First-principles data

At the HSE06+D3 level, the manganese vanadium sulfide Mn2VS4 (P-1) shows a V/N of 17.6 A^3/atom.
At the DFT-r2SCAN level, the zirconium carbide Zr4C3 (R-3m) shows a V/N of 15.0 A^3/atom.
At the r²SCAN+rVV10 level, ScAs3Se6 (P21/m) shows a V/N of 24.8 A^3/atom.
According to DFT-r2SCAN, antifluorite Mg2Ge (Fm-3m) has a V/N of 21.5 A^3/atom.